[r²SCAN, against HSE06's band edges] Ge2SiO6 (P42/mnm, #136), fluorine at an interstitial site (F_i): defect donor level below the conduction band edge = 3.75 eV, energy of the defect's acceptor level (E_VBM = 0) = 1.82 eV, ionization energy of the deepest defect level, measured from the nearer band edge = 1.82 eV
[r²SCAN, against HSE06's band edges] K2AgSb (Cmcm), interstitial H: defect donor level below the conduction band edge = 0.70 eV, energy of the defect's acceptor level (E_VBM = 0) = 0.99 eV, ionization energy of the deepest defect level, measured from the nearer band edge = 0.70 eV, defect formation energy of interstitial hydrogen in the +1 charge state for E_F at the top of the valence band = 0.60 eV
[r²SCAN, against HSE06's band edges] GaHf2TaO8 (Imm2, #44), hydrogen at an interstitial site (H_i): defect donor level below the conduction band edge = 0.53 eV, energy of the defect's acceptor level (E_VBM = 0) = 3.93 eV, ionization energy of the deepest defect level, measured from the nearer band edge = 0.53 eV, formation energy of interstitial H⁺ with the Fermi level at the valence band maximum (H2 gas reference) = -2.02 eV
[r²SCAN, against HSE06's band edges] BaTm2O4 (Pnma, #62), hydrogen at an interstitial site (H_i) (remark: 4f levels left out): defect donor level below the conduction band edge = 1.07 eV, ionization energy of the deepest defect level, measured from the nearer band edge = 1.07 eV, energy of the defect's acceptor level (E_VBM = 0) = 3.74 eV, formation energy of interstitial H⁺ with the Fermi level at the valence band maximum (H2 gas reference) = -1.70 eV
[r²SCAN, against HSE06's band edges] CsAg5Te3 (P42/mnm), interstitial H: defect donor level below the conduction band edge = 0.23 eV, energy of the defect's acceptor level (E_VBM = 0) = 0.36 eV, ionization energy of the deepest defect level, measured from the nearer band edge = 0.23 eV, defect formation energy of interstitial hydrogen in the +1 charge state for E_F at the top of the valence band = 1.14 eV
[r²SCAN+rVV10, against HSE06's band edges] sulvanite-type copper tantalum selenide (P-43m, #215), substitutional arsenic on the selenium site (AsSe): defect donor level below the conduction band edge = 2.19 eV
[r²SCAN, against HSE06's band edges] RbAgMgSnO4 (P21/c), Pd on Ag's site: defect donor level below the conduction band edge = 1.86 eV, energy of the defect's acceptor level (E_VBM = 0) = 2.04 eV, ionization energy of the deepest defect level, measured from the nearer band edge = 0.94 eV, defect luminescence band maximum = 1.57 eV, classical capture barrier height in the configuration coordinate diagram = 2.06 eV
[r²SCAN, against HSE06's band edges] ErAlO3 (Pnma), interstitial H (remark: 4f levels left out): defect donor level below the conduction band edge = 3.06 eV, energy of the defect's acceptor level (E_VBM = 0) = 4.70 eV, ionization energy of the deepest defect level, measured from the nearer band edge = 3.06 eV, formation energy of interstitial H⁺ with the Fermi level at the valence band maximum (H2 gas reference) = -1.19 eV
[r²SCAN, against HSE06's band edges] magnesium sulfide (MgS) (P63/mmc, #194), substitutional nitrogen on the sulfur site (NS): defect donor level below the conduction band edge = 3.19 eV, E_A − E_V for N = 1.08 eV, ionization energy of the deepest defect level, measured from the nearer band edge = 1.08 eV
[r²SCAN, against HSE06's band edges] In2Ti2O7 (C2/m), interstitial Cl: defect donor level below the conduction band edge = 2.89 eV, ionization energy of the deepest defect level, measured from the nearer band edge = 1.97 eV, energy of the defect's acceptor level (E_VBM = 0) = 1.97 eV
[r²SCAN+rVV10, against HSE06's band edges] ordered Hg0.25Zn0.75S (I-42m, #121), substitutional phosphorus on the sulfur site (PS): defect donor level below the conduction band edge = 1.87 eV, energy of the defect's acceptor level (E_VBM = 0) = 0.69 eV, ionization energy of the deepest defect level, measured from the nearer band edge = 0.69 eV, photon energy at the acceptor emission maximum = 1.44 eV, classical capture barrier height in the configuration coordinate diagram = 1.81 eV
[r²SCAN+rVV10, against HSE06's band edges] InAl3Sb4 (Pmn21), interstitial H: defect donor level below the conduction band edge = 1.19 eV, energy of the defect's acceptor level (E_VBM = 0) = 0.24 eV, ionization energy of the deepest defect level, measured from the nearer band edge = 0.24 eV, defect formation energy of interstitial hydrogen in the +1 charge state for E_F at the top of the valence band = 1.57 eV
[r²SCAN+rVV10, against HSE06's band edges] CaAg2SiS4 (I222), interstitial H: defect donor level below the conduction band edge = 1.40 eV, energy of the defect's acceptor level (E_VBM = 0) = 0.03 eV, ionization energy of the deepest defect level, measured from the nearer band edge = 0.03 eV, defect formation energy of interstitial hydrogen in the +1 charge state for E_F at the top of the valence band = 1.53 eV
[r²SCAN, against HSE06's band edges] kesterite copper zinc silicon selenide, hydrogen at an interstitial site (H_i): defect donor level below the conduction band edge = 1.03 eV, energy of the defect's acceptor level (E_VBM = 0) = 0.89 eV, ionization energy of the deepest defect level, measured from the nearer band edge = 0.89 eV, defect formation energy of interstitial hydrogen in the +1 charge state for E_F at the top of the valence band = 1.09 eV
[r²SCAN+rVV10, against HSE06's band edges] NbTeSeI2 (P-1, #2), hydrogen at an interstitial site (H_i): defect donor level below the conduction band edge = 0.92 eV, energy of the defect's acceptor level (E_VBM = 0) = 0.53 eV, ionization energy of the deepest defect level, measured from the nearer band edge = 0.53 eV, formation energy of interstitial H⁺ with the Fermi level at the valence band maximum (H2 gas reference) = 1.37 eV
[r²SCAN, against HSE06's band edges] columbite-type tin dioxide, substitutional manganese on the tin site (MnSn): defect donor level below the conduction band edge = 2.16 eV, depth of the deepest Mn level = 0.98 eV
[r²SCAN, against HSE06's band edges] Sr10PbBi4HfO24 (P-1, #2), substitutional sodium on the strontium site (NaSr): defect donor level below the conduction band edge = 1.46 eV, ionization energy of the deepest defect level, measured from the nearer band edge = 1.03 eV, energy of the defect's acceptor level (E_VBM = 0) = 1.03 eV
[a hydrogen-like model (on r²SCAN's band mass)] beta′-MoO3 (P21/c), interstitial K (remark: a hydrogen-like estimate): defect donor level below the conduction band edge = 0.01 eV, ionization energy of the deepest defect level, measured from the nearer band edge = 0.01 eV
[r²SCAN, against HSE06's band edges] monoclinic zirconium molybdate (C2/c, #15), sodium at an interstitial site (Na_i): defect donor level below the conduction band edge = 0.89 eV, ionization energy of the deepest defect level, measured from the nearer band edge = 0.89 eV
[r²SCAN+rVV10, against HSE06's band edges] SbS2 (C2/m, #12), hydrogen at an interstitial site (H_i): defect donor level below the conduction band edge = 1.01 eV, energy of the defect's acceptor level (E_VBM = 0) = 0.71 eV, ionization energy of the deepest defect level, measured from the nearer band edge = 0.71 eV, defect formation energy of interstitial hydrogen in the +1 charge state for E_F at the top of the valence band = 0.46 eV
[r²SCAN, against HSE06's band edges] TaIrGe (F-43m), interstitial H: defect donor level below the conduction band edge = 0.12 eV, energy of the defect's acceptor level (E_VBM = 0) = 1.49 eV, ionization energy of the deepest defect level, measured from the nearer band edge = 0.12 eV, defect formation energy of interstitial hydrogen in the +1 charge state for E_F at the top of the valence band = 0.76 eV
[r²SCAN+rVV10, against HSE06's band edges] SrPbF4 (P4/mmm, #123), substitutional yttrium on the strontium site (YSr): defect donor level below the conduction band edge = 0.69 eV, ionization energy of the deepest defect level, measured from the nearer band edge = 0.69 eV
[r²SCAN+rVV10, against HSE06's band edges] silicon arsenide (SiAs) (P63/mmc, #194), hydrogen at an interstitial site (H_i): defect donor level below the conduction band edge = 0.58 eV, energy of the defect's acceptor level (E_VBM = 0) = 0.37 eV, ionization energy of the deepest defect level, measured from the nearer band edge = 0.37 eV, formation energy of interstitial H⁺ with the Fermi level at the valence band maximum (H2 gas reference) = 1.31 eV
[r²SCAN, against HSE06's band edges] CuGaSnSeS3 (C2/m), P on S's site: defect donor level below the conduction band edge = 0.47 eV, ionization energy of the deepest defect level, measured from the nearer band edge = 0.47 eV, energy of the defect's acceptor level (E_VBM = 0) = 0.78 eV